{"formula": "SrRuCuZn", "sg": "R3m", "xc": "HSE06", "C33 [GPa]": 97.53, "C44 [GPa]": 11.63, "Voigt-Reuss-Hill Poisson ratio ν_VRH": 0.323}
{"formula": "FeAlGe", "sg": "P4/nmm", "xc": "HSE06", "C33 [GPa]": 320.3, "C44 [GPa]": 67.45, "Voigt-Reuss-Hill Poisson ratio ν_VRH": 0.245, "longitudinal sound velocity vl (polycrystalline) [km/s]": 6.646, "transverse sound velocity vt of the polycrystalline aggregate [km/s]": 3.861, "elastic Debye temperature θD [K]": 529.8}
{"formula": "Y2PbC", "sg": "P63/mmc", "case": "on the lattice of Y2SnC", "xc": "r²SCAN", "C33 [GPa]": 167.4, "C44 [GPa]": 51.13, "Voigt-Reuss-Hill Poisson ratio ν_VRH": 0.244, "longitudinal sound velocity vl (polycrystalline) [km/s]": 4.669, "transverse sound velocity vt of the polycrystalline aggregate [km/s]": 2.718, "elastic Debye temperature θD [K]": 318.0}
{"formula": "CaH2O2", "sg": "P-3m1", "observed": "C33 = 32.6 GPa (portlandite), C44 = 12 GPa (portlandite, single crystal, Brillouin spectroscopy), Poisson's ratio = 0.305", "xc": "rVV10", "C33 [GPa]": 52.53, "C44 [GPa]": 13.45, "Voigt-Reuss-Hill Poisson ratio ν_VRH": 0.262}
{"formula": "Sc4MoIr3", "sg": "I4/mmm", "xc": "PBEsol", "C33 [GPa]": 234.9, "C44 [GPa]": 71.88, "Voigt-Reuss-Hill Poisson ratio ν_VRH": 0.327, "longitudinal sound velocity vl (polycrystalline) [km/s]": 4.774, "transverse sound velocity vt of the polycrystalline aggregate [km/s]": 2.421, "elastic Debye temperature θD [K]": 317.7}
{"formula": "BaIn2O4", "sg": "R-3m", "case": "fixed BaBi2O4 cell", "xc": "rev-vdW-DF2", "C33 [GPa]": 122.5, "C44 [GPa]": 25.49, "Voigt-Reuss-Hill Poisson ratio ν_VRH": 0.205}
{"formula": "SrTlO6I", "sg": "P312", "xc": "PBEsol", "C33 [GPa]": 84.20, "C44 [GPa]": 34.39, "Voigt-Reuss-Hill Poisson ratio ν_VRH": 0.318, "longitudinal sound velocity vl (polycrystalline) [km/s]": 4.520, "transverse sound velocity vt of the polycrystalline aggregate [km/s]": 2.335, "elastic Debye temperature θD [K]": 313.6}
{"formula": "Ti2Zr2O", "sg": "P4/mmm", "xc": "PBEsol", "C33 [GPa]": 236.5, "C44 [GPa]": 71.72, "Voigt-Reuss-Hill Poisson ratio ν_VRH": 0.295, "longitudinal sound velocity vl (polycrystalline) [km/s]": 6.327, "transverse sound velocity vt of the polycrystalline aggregate [km/s]": 3.413, "elastic Debye temperature θD [K]": 448.7}
{"formula": "Ag3TaSeTe3", "sg": "R3m", "xc": "PBEsol", "C33 [GPa]": 166.6, "C44 [GPa]": 14.80, "Voigt-Reuss-Hill Poisson ratio ν_VRH": 0.334, "longitudinal sound velocity vl (polycrystalline) [km/s]": 3.272, "transverse sound velocity vt of the polycrystalline aggregate [km/s]": 1.635, "elastic Debye temperature θD [K]": 185.6}
{"formula": "Sc4PtNi2Ga", "sg": "R-3m", "xc": "HSE06", "C33 [GPa]": 182.2, "C44 [GPa]": 44.15, "Voigt-Reuss-Hill Poisson ratio ν_VRH": 0.316, "longitudinal sound velocity vl (polycrystalline) [km/s]": 5.076, "transverse sound velocity vt of the polycrystalline aggregate [km/s]": 2.633, "elastic Debye temperature θD [K]": 340.6}
{"formula": "Ti2PSn", "sg": "P63/mmc", "xc": "LDA", "C33 [GPa]": 188.6, "C44 [GPa]": 109.5, "Voigt-Reuss-Hill Poisson ratio ν_VRH": 0.302, "longitudinal sound velocity vl (polycrystalline) [km/s]": 5.769, "transverse sound velocity vt of the polycrystalline aggregate [km/s]": 3.071, "elastic Debye temperature θD [K]": 397.0}
{"formula": "AgVF6", "sg": "R-3", "xc": "PBEsol", "C33 [GPa]": 28.10, "C44 [GPa]": 14.43, "Voigt-Reuss-Hill Poisson ratio ν_VRH": 0.240, "longitudinal sound velocity vl (polycrystalline) [km/s]": 2.414, "transverse sound velocity vt of the polycrystalline aggregate [km/s]": 1.411, "elastic Debye temperature θD [K]": 192.4}
{"formula": "Ba6MgHg", "sg": "I4/mmm", "xc": "PBEsol", "C33 [GPa]": 18.34, "C44 [GPa]": 10.00, "Voigt-Reuss-Hill Poisson ratio ν_VRH": 0.212, "longitudinal sound velocity vl (polycrystalline) [km/s]": 2.308, "transverse sound velocity vt of the polycrystalline aggregate [km/s]": 1.395, "elastic Debye temperature θD [K]": 126.7}
{"formula": "BaCa2Zn2CdSn", "sg": "R3m", "xc": "PBEsol", "C33 [GPa]": 33.84, "C44 [GPa]": 19.37, "Voigt-Reuss-Hill Poisson ratio ν_VRH": 0.264, "longitudinal sound velocity vl (polycrystalline) [km/s]": 3.378, "transverse sound velocity vt of the polycrystalline aggregate [km/s]": 1.912, "elastic Debye temperature θD [K]": 208.5}
{"formula": "CsSrBi", "sg": "P4/nmm", "xc": "PBEsol", "C33 [GPa]": 24.51, "C44 [GPa]": 4.84, "median photon energy of the optical transitions [eV]": 2.935, "Voigt-Reuss-Hill Poisson ratio ν_VRH": 0.287, "longitudinal sound velocity vl (polycrystalline) [km/s]": 2.238, "transverse sound velocity vt of the polycrystalline aggregate [km/s]": 1.224}
{"formula": "Ti2AuNiCu2In2", "sg": "P-4m2", "xc": "r²SCAN", "C33 [GPa]": 166.2, "C44 [GPa]": 80.28, "Voigt-Reuss-Hill Poisson ratio ν_VRH": 0.356, "longitudinal sound velocity vl (polycrystalline) [km/s]": 4.633, "transverse sound velocity vt of the polycrystalline aggregate [km/s]": 2.189, "elastic Debye temperature θD [K]": 294.4}
{"formula": "Cd2GeTe4", "sg": "I-42m", "xc": "r²SCAN", "C33 [GPa]": 32.42, "C44 [GPa]": 18.60, "Voigt-Reuss-Hill Poisson ratio ν_VRH": 0.295, "longitudinal sound velocity vl (polycrystalline) [km/s]": 2.742, "transverse sound velocity vt of the polycrystalline aggregate [km/s]": 1.478, "elastic Debye temperature θD [K]": 149.4}
{"formula": "Ti3MoCo2Cu2", "sg": "P4mm", "xc": "HSE06", "C33 [GPa]": 232.1, "C44 [GPa]": 112.3, "Voigt-Reuss-Hill Poisson ratio ν_VRH": 0.295, "longitudinal sound velocity vl (polycrystalline) [km/s]": 6.260, "transverse sound velocity vt of the polycrystalline aggregate [km/s]": 3.376, "elastic Debye temperature θD [K]": 472.6}
{"formula": "Pt2Ni3In4", "sg": "P3m1", "xc": "r²SCAN", "C33 [GPa]": 221.4, "C44 [GPa]": 43.45, "Voigt-Reuss-Hill Poisson ratio ν_VRH": 0.361, "longitudinal sound velocity vl (polycrystalline) [km/s]": 4.026, "transverse sound velocity vt of the polycrystalline aggregate [km/s]": 1.877, "elastic Debye temperature θD [K]": 242.4}
{"formula": "CsNa2AgO2", "sg": "I4/mmm", "xc": "PBEsol", "C33 [GPa]": 63.91, "C44 [GPa]": 2.54, "Voigt-Reuss-Hill Poisson ratio ν_VRH": 0.382}
{"formula": "Mn6C", "sg": "P-31m", "xc": "r²SCAN", "C33 [GPa]": 504.0, "C44 [GPa]": 165.3, "Voigt-Reuss-Hill Poisson ratio ν_VRH": 0.282, "longitudinal sound velocity vl (polycrystalline) [km/s]": 7.929, "transverse sound velocity vt of the polycrystalline aggregate [km/s]": 4.371, "elastic Debye temperature θD [K]": 676.2}
{"formula": "Hf2NbMo3", "sg": "R-3m", "xc": "r²SCAN", "C33 [GPa]": 289.6, "C44 [GPa]": 61.18, "Voigt-Reuss-Hill Poisson ratio ν_VRH": 0.341, "longitudinal sound velocity vl (polycrystalline) [km/s]": 5.036, "transverse sound velocity vt of the polycrystalline aggregate [km/s]": 2.477, "elastic Debye temperature θD [K]": 313.8}
{"formula": "InAl4N2As3", "sg": "I-4m2", "xc": "LDA", "C33 [GPa]": 108.8, "C44 [GPa]": 48.26, "Voigt-Reuss-Hill Poisson ratio ν_VRH": 0.333, "hardness (Vickers, empirical estimate) [GPa]": 5.538, "longitudinal sound velocity vl (polycrystalline) [km/s]": 5.657, "transverse sound velocity vt of the polycrystalline aggregate [km/s]": 2.829}
{"formula": "Nb10Si7", "sg": "P-31m", "xc": "r²SCAN", "C33 [GPa]": 366.1, "C44 [GPa]": 97.67, "Voigt-Reuss-Hill Poisson ratio ν_VRH": 0.255, "longitudinal sound velocity vl (polycrystalline) [km/s]": 7.151, "transverse sound velocity vt of the polycrystalline aggregate [km/s]": 4.099, "elastic Debye temperature θD [K]": 538.2}
{"formula": "AgCu2AlTe4", "sg": "I-42m", "xc": "r²SCAN", "C33 [GPa]": 63.24, "C44 [GPa]": 13.69, "Voigt-Reuss-Hill Poisson ratio ν_VRH": 0.415}
{"formula": "TiMoSi2C4", "sg": "P3m1", "xc": "PBEsol", "C33 [GPa]": 356.1, "C44 [GPa]": 56.62, "Voigt-Reuss-Hill Poisson ratio ν_VRH": 0.325, "longitudinal sound velocity vl (polycrystalline) [km/s]": 8.386, "transverse sound velocity vt of the polycrystalline aggregate [km/s]": 4.273, "elastic Debye temperature θD [K]": 630.5}
{"formula": "MgZn2S3", "sg": "P-3m1", "xc": "PBEsol", "C33 [GPa]": 167.8, "C44 [GPa]": 48.21, "Voigt-Reuss-Hill Poisson ratio ν_VRH": 0.265, "longitudinal sound velocity vl (polycrystalline) [km/s]": 6.134, "transverse sound velocity vt of the polycrystalline aggregate [km/s]": 3.467, "elastic Debye temperature θD [K]": 452.4}
{"formula": "Na5AuAs2", "sg": "R-3m", "xc": "r²SCAN", "C33 [GPa]": 74.69, "C44 [GPa]": 6.83, "Voigt-Reuss-Hill Poisson ratio ν_VRH": 0.311, "longitudinal sound velocity vl (polycrystalline) [km/s]": 3.406, "transverse sound velocity vt of the polycrystalline aggregate [km/s]": 1.783, "elastic Debye temperature θD [K]": 207.7}
{"formula": "Sc4CSb2", "sg": "I4/mmm", "xc": "r²SCAN", "C33 [GPa]": 186.3, "C44 [GPa]": 29.11, "Voigt-Reuss-Hill Poisson ratio ν_VRH": 0.258, "longitudinal sound velocity vl (polycrystalline) [km/s]": 5.475, "transverse sound velocity vt of the polycrystalline aggregate [km/s]": 3.125, "elastic Debye temperature θD [K]": 375.1}
{"formula": "Rb2NaCoH6", "sg": "P-3m1", "xc": "r²SCAN", "C33 [GPa]": 50.48, "C44 [GPa]": 4.63, "Voigt-Reuss-Hill Poisson ratio ν_VRH": 0.227, "longitudinal sound velocity vl (polycrystalline) [km/s]": 3.228, "transverse sound velocity vt of the polycrystalline aggregate [km/s]": 1.918, "elastic Debye temperature θD [K]": 248.1}
{"formula": "SrBr2", "sg": "R-3m", "xc": "r2SCAN+D3(BJ)", "C33 [GPa]": 13.34, "C44 [GPa]": 6.06, "Voigt-Reuss-Hill Poisson ratio ν_VRH": 0.295}
{"formula": "C6H18B3Cl6N3Pb3", "sg": "R3c", "xc": "HSE06+D3(BJ)", "C33 [GPa]": 15.56, "C44 [GPa]": 4.59, "Voigt-Reuss-Hill Poisson ratio ν_VRH": 0.275}